- monoclinic SnSeS (space group P2_1/m): r2SCAN+rVV10 average volume per atom 25 Å^3/atom
- trigonal KLi2LaCl6 (space group P312): r2SCAN+rVV10 average volume per atom 26 Å^3/atom